Relaxed structures from a DFT study of Al on Ti's site next to F on O's site in TiO2 (I41/amd)

They can include metastable forms, forms that only their symmetry keeps from distorting, and reference structures, such as a clean host or a free molecule. Many lattices were held, and may come from another functional. Learned potentials proposed many of the starting structures, and made any amorphous part.

A supercell with the defect (1 Al, 1 F, 107 O and 53 Ti atoms, charge +1, net moment 1 μB), relaxed in HSE06:
162
Lattice="-3.7775 7.5551 9.5809 -7.5551 3.7775 -9.5809 -13.2214 -1.8888 4.7904" pbc="T T T"
O -7.508 2.81 -6.495
O -15.095 2.846 -6.407
O -11.303 2.837 -6.414
Ti -13.207 2.837 -5.998
Ti -9.415 2.834 -6.016
Ti -5.704 2.824 -5.908
O -13.206 4.722 -5.568
O -9.413 4.718 -5.571
O -17.06 2.812 -4.007
O -13.208 2.831 -4.015
O -9.424 2.833 -4.022
O -5.697 2.828 -4.031
O -9.462 6.611 -4.007
F -20.741 2.753 -3.812
Ti -17 4.713 -3.586
Ti -13.213 4.714 -3.593
Ti -9.45 4.729 -3.59
O -15.113 4.696 -3.177
O -11.33 4.715 -3.174
O -7.557 4.73 -3.171
O -17.046 0.947 -1.685
O -13.226 0.943 -1.616
O -5.673 0.939 -1.627
O -9.444 0.952 -1.617
O -1.914 0.965 -1.633
O -17 4.726 -1.615
O -13.219 4.726 -1.616
O -9.447 4.73 -1.613
O -5.667 4.728 -1.619
O -20.778 4.756 -1.593
O -13.221 8.506 -1.611
O -9.45 8.544 -1.61
Ti -15.116 0.947 -1.189
Ti -11.34 0.948 -1.181
Ti -7.568 0.944 -1.186
Ti -3.796 0.949 -1.187
Ti -18.889 4.724 -1.195
Ti -15.11 4.727 -1.202
Ti -11.337 4.736 -1.183
Ti -7.561 4.722 -1.196
Ti -11.337 8.535 -1.178
O -18.893 2.839 -0.784
O -15.125 2.827 -0.782
O -11.333 2.838 -0.776
O -7.553 2.837 -0.778
O -3.796 2.835 -0.777
O -18.884 6.615 -0.771
O -15.108 6.605 -0.782
O -11.333 6.641 -0.775
O -7.553 6.618 -0.775
O -11.401 10.448 -0.699
O -15.114 0.941 0.763
O -11.337 0.945 0.779
O -7.55 0.949 0.779
O -3.782 0.947 0.771
O -18.884 4.722 0.788
O -15.103 4.715 0.78
O -11.34 4.726 0.775
O -7.554 4.724 0.78
O -15.111 8.496 0.775
O -11.29 8.517 0.806
Ti -15.123 2.838 1.196
Ti -7.545 2.837 1.201
Ti -3.775 2.833 1.202
Ti -18.895 2.869 1.206
Ti -11.322 2.854 1.194
Ti -22.675 6.62 1.197
Ti -18.881 6.626 1.204
Ti -15.108 6.612 1.192
Ti -7.556 6.605 1.197
Ti -11.322 6.659 1.195
Al -11.42 10.316 1.192
Ti -15.056 10.385 1.193
O -17 2.826 1.615
O -13.223 2.823 1.632
O -9.446 2.838 1.621
O -5.665 2.839 1.619
O -20.782 6.6 1.619
O -16.995 6.612 1.611
O -13.218 6.624 1.613
O -9.441 6.593 1.62
O -13.213 10.389 1.592
O -11.322 -0.966 3.169
O -15.107 2.798 3.179
O -11.338 2.796 3.184
O -7.553 2.826 3.177
O -3.773 2.828 3.173
O -18.88 6.598 3.174
O -15.104 6.6 3.169
O -11.331 6.601 3.175
O -7.555 6.589 3.173
Ti -13.232 -0.991 3.48
Ti -9.439 -0.95 3.582
Ti -17.002 2.828 3.599
Ti -13.221 2.828 3.574
Ti -9.44 2.819 3.593
Ti -5.663 2.832 3.597
Ti -1.888 2.825 3.601
Ti -20.786 6.61 3.575
Ti -16.997 6.606 3.588
Ti -13.219 6.611 3.571
Ti -9.444 6.586 3.586
Ti -5.67 6.603 3.588
O -9.427 0.932 4.019
O -16.989 4.717 4.01
O -13.219 4.698 4.011
O -9.448 4.704 4.017
O -5.656 4.72 4.014
O -20.696 8.497 3.981
O -16.977 8.5 4.005
O -13.204 8.498 4.005
O -9.437 8.48 4.005
O -13.222 0.861 4.103
O -16.994 2.833 5.574
O -13.226 2.843 5.596
O -9.452 2.819 5.578
O -5.664 2.832 5.575
O -20.835 6.623 5.577
O -16.988 6.612 5.564
O -13.226 6.614 5.563
O -9.451 6.596 5.575
O -5.68 6.614 5.566
Ti -13.222 1.08 6.013
Ti -16.997 4.726 5.985
Ti -9.443 4.697 5.997
Ti -5.666 4.715 5.993
Ti -13.221 4.788 5.997
Ti -9.461 8.449 5.985
Ti -20.648 8.49 5.951
Ti -16.94 8.5 5.973
Ti -13.206 8.53 5.98
O -22.709 8.482 6.187
O -15.102 0.922 6.407
O -11.341 0.937 6.414
O -18.89 4.74 6.399
O -15.109 4.726 6.407
O -11.336 4.722 6.41
O -7.556 4.715 6.406
O -3.779 4.75 6.42
O -18.859 8.499 6.388
O -15.1 8.504 6.406
O -11.338 8.489 6.402
O -7.574 8.503 6.387
O -17.002 4.728 7.963
O -13.222 4.733 7.965
O -9.445 4.716 7.966
Ti -15.118 4.716 8.381
Ti -11.335 4.721 8.387
Ti -7.555 4.727 8.384
O -15.12 2.837 8.805
O -18.916 6.614 8.791
O -15.105 6.613 8.802
O -11.323 6.611 8.807
O -7.551 6.611 8.795
O -15.101 4.725 10.359
O -11.333 4.724 10.369
Ti -18.947 6.601 10.764
Ti -15.054 6.612 10.767
Ti -11.285 6.614 10.783
O -17.004 6.589 11.207
O -13.211 6.621 11.191
O -9.432 6.611 11.198
